Simulation summary

With r2SCAN+rVV10, we obtain for PdGa2Br8 [C2/m] a formation energy from the elements of -0.77 eV/atom.
With r²SCAN, we obtain for V2Fe3Pt3 [Pmmm, orthorhombic] a formation energy from the elements of -0.42 eV/atom.
With r²SCAN, we obtain for Rh3ZnGa2 [P4/mmm, tetragonal] a formation energy from the elements of -0.70 eV/atom.
With r²SCAN, we obtain for Ba4PtIn [P2_1/m, monoclinic] a formation energy from the elements of -0.51 eV/atom.
With r2SCAN+rVV10, we obtain for Rb2CuBrCl3 [Aea2, orthorhombic] a formation energy from the elements of -1.61 eV/atom.
With r2SCAN+rVV10, we obtain for Rb2Ba(SeO3)2 [R-3m, rhombohedral] a formation energy from the elements of -1.76 eV/atom.
Calculations on NbVSe4 [P-6m2] with r2SCAN+rVV10 yield a formation energy from the elements of -0.92 eV/atom.
Calculations on TiVWIr [F-43m] with r²SCAN yield a formation energy from the elements of -0.48 eV/atom.
Calculations on CaFeV(P2O7)2 [P1, triclinic] with r2SCAN+U yield a formation energy from the elements of -2.56 eV/atom.
With r²SCAN, we obtain for NiNb4C2S4 [P2/m, monoclinic] a formation energy from the elements of -0.95 eV/atom.
Calculations on RbFeBr3 [C2/c, monoclinic] with r2SCAN+U+rVV10 yield a formation energy from the elements of -1.33 eV/atom.
With r²SCAN, we obtain for MnCoRuSn [F-43m, cubic] a formation energy from the elements of -0.14 eV/atom.
Calculations on Ag2CuAuO4 [Immm, orthorhombic] with r2SCAN+rVV10 yield a formation energy from the elements of -0.28 eV/atom.
Calculations on Na2CeCdSe4 [P2/m, monoclinic] with r2SCAN+rVV10 yield a formation energy from the elements of -1.40 eV/atom.
Calculations on Ba2PO3N [Pnma, orthorhombic] with r²SCAN yield a formation energy from the elements of -2.61 eV/atom.
Calculations on NbVMoRu [F-43m] with r²SCAN yield a formation energy from the elements of -0.26 eV/atom.
With r²SCAN, we obtain for Sc2CoIr5B2 [P4/mbm, tetragonal] a formation energy from the elements of -0.75 eV/atom.
Calculations on Sc4Ir3Zn [R-3m, rhombohedral] with r²SCAN yield a formation energy from the elements of -0.97 eV/atom.
With r²SCAN, we obtain for Y3Co7Si2 [R-3m, rhombohedral] a formation energy from the elements of -0.31 eV/atom.
With r²SCAN, we obtain for NbPtCu [P-6m2, hexagonal] a formation energy from the elements of -0.43 eV/atom.
Calculations on EuBiVO5 [P-1, triclinic] with r²SCAN yield a formation energy from the elements of -2.52 eV/atom.
With r2SCAN+rVV10, we obtain for Rb2Ca2BiAs [P4mm, tetragonal] a formation energy from the elements of -0.95 eV/atom.
With r²SCAN, we obtain for SrMgPd2Si2 [P-3m1, trigonal] a formation energy from the elements of -0.69 eV/atom.
Calculations on C16H32N4O8S2 [P-1, triclinic] with r2SCAN+rVV10 yield a formation energy from the elements of -0.42 eV/atom.
Calculations on ZrTiCuAu [P4mm, tetragonal] with r²SCAN yield a formation energy from the elements of -0.32 eV/atom.
With r²SCAN, we obtain for MnFeGa [I4mm, tetragonal] a formation energy from the elements of -0.07 eV/atom.
Calculations on K4Rh3IrO8 [R-3m] with r²SCAN yield a formation energy from the elements of -1.24 eV/atom.
With r²SCAN, we obtain for CrSnSe2 [R-3m] a formation energy from the elements of -0.55 eV/atom.
Calculations on BaHo2ZnO5 [Pnma, orthorhombic] with r²SCAN yield a formation energy from the elements of -3.21 eV/atom.
With r²SCAN, we obtain for Ta3Co [Pm-3n, cubic] a formation energy from the elements of -0.04 eV/atom.
With r2SCAN+rVV10, we obtain for NbTe5 [Cmcm, orthorhombic] a formation energy from the elements of -0.26 eV/atom.
Calculations on SrPb2Sn3Te6 [C2/m, monoclinic] with r2SCAN+rVV10 yield a formation energy from the elements of -0.62 eV/atom.